interface of Al<sub>0.625</sub>Ga<sub>0.375</sub>As<sub>0.3125</sub>P<sub>0.6875</sub> with AlGaAs (Al content 62.5%), coherently strained to (001)-oriented AlAs<sub>0.125</sub>P<sub>0.875</sub> / HSE06 + SOC / conduction band lineup (second layer measured from the first layer) 0.085 eV / valence band lineup (first layer measured from the second layer) -0.443 eV / calculated band gap of the first layer 2.044 eV / calculated band gap of the second layer 1.686 eV